First-principles data

rVV10 run on triclinic C8H16N2O8S2 in P-1 (remark: doubtful) finished: mean electron mass = 3.70 m_e
r2SCAN run on rhombohedral sodium cadmium fluoride NaCdF3 in R3c finished: energy of formation = -2.7 eV/atom
r2SCAN+rVV10 run on monoclinic C8H7SbO2 in P2_1 finished: computed band gap = 2.3 eV
N12-SX run on trigonal WMo2Se4Te2 in P3m1, +3.6% uniaxial strain along [11-20] finished: computed smallest direct gap = 0.878 eV